Within r²SCAN, a self-supporting film (orientation (0001), thickness 2.32 nm) of vanadium disilicide (VSi2) (P6_222) (11-atomic-layer-thick film) (remark: this method missed its lab check on elements' work functions; magnetic here, unlike the bulk, perhaps spuriously) is found to have a work function of 4.04 eV. Within HSE, Mg_Al in theta-alumina (charge +1, spin 1, on the Al site with 6 O at a mean 1.93 Å, about Cs symmetry, nucleus: Mg with 6 O at 1.94 to 2.12 Å, part of the defect, 2.11 Å from the atom with the most spin) is found to have an e²qQ/h for ²⁵Mg of -10.2 MHz, an EFG asymmetry parameter η of 0.66, a ∫(ρ↑ − ρ↓) dV over the atom's Voronoi cell of -0.007 electrons, an integrated s spin density inside the atomic PAW sphere of -0.002 electrons, a net p-electron spin within the atom's projector augmented-wave sphere of -0.002 electrons and a d-orbital spin population in the atom's PAW sphere of -0.001 electrons. Within RPBE//rev-vdW-DF2, the surface reaction CH3OH_ads → CH3O_ads + H_ads on Ir(111) with 2.9 × 10¹⁴ cm⁻² of preadsorbed CH2CHCH2 (surface cell area 1.03 nm²) (remark: any barrier to entering the layer is left out) is found to have a transition-state energy relative to the gas-phase reactant of 1.09 eV. Os migration by the vacancy mechanism in RhAl (Pm-3m) (on Rh's site, paired with a vacancy of Rh) was studied in RPBE on r²SCAN geometries (remark: not checked against measurements; activation energies built on it missed their lab check), where its migration energy for three-dimensional diffusion equals 4.23 eV and its maximum saddle-point energy of the dopant-moving jumps, with the lowest dopant–vacancy pair as zero equals 4.23 eV. technetium-doped 2H-MoTe2 (P63/mmc) at a doping level of 5.4×10²⁰ atoms/cm³ (4.17% Mo-site substitution) (bulk layered host, neutral dopants in periodic supercell geometry, lattice held at undoped r2SCAN+rVV10 values, site sym. mm2, w/o SOC) was studied in r²SCAN on r²SCAN+rVV10 geometries (remark: not checked against measurements; another form is close in energy, and other methods may prefer it), where its mag. moment/dopant equals 1 Bohr magnetons, its atom-resolved magnetic moment M(Tc) equals 0.53 Bohr magnetons and its magnetic moment on the ligands of Tc equals 0.01 Bohr magnetons. Sb on Si's site near the interface of Si4O5N2 on Si(001) (1.2 Å into the amorphous Si4O5N2 from interface 2, at a site bonded to 1 N + 3 O) was studied in r²SCAN (remark: one site in one model; shallow levels aren't counted), where its stable charge state at the Si VBM equals 1 e and its charge state of lowest formation energy at the Si conduction band minimum equals -1 e. solid Cr(C16H22Si2) (C16H22Si2 has SMILES C[Si](C)(c1ccccc1)[Si](C)(C)c1ccccc1) (Pnma molecular crystal, 4 f.u. per primitive cell) was studied in rev-vdW-DF2 (remark: this method missed its lab check on differences between like compounds), where its ΔZPE of sublimation equals -3.3 kJ/mol. Within r²SCAN ΔSCF, a Li_Ga-In_Ga pair in beta-gallium oxide (charge -2, on the Ga site with 6 O at 1.94 to 2.07 Å, atom: In with 6 O at 2.10 to 2.22 Å, part of the defect) (remark: such values missed their lab check, which had only other elements) is found to have an In 3d core-level binding energy shift relative to substitutional In on the Ga site in charge state 0 of -0.91 eV, an In 3d initial-state CLS vs. In_Ga (q = 0) of -0.92 eV and a core-hole screening contribution to the In 3d binding-energy shift with respect to substitutional In_Ga with charge 0 of 0.01 eV.